| crystal | symmetry | system | functional | density of states within about 0.4 eV of the Fermi energy [states/eV per atom] |
|---|---|---|---|---|
| Ir₉NiTi₂ | P4/mmm | neutral hydrogen interstitial defect (Hᵢ), 48-atom simulation cell | LDA | 0.920 |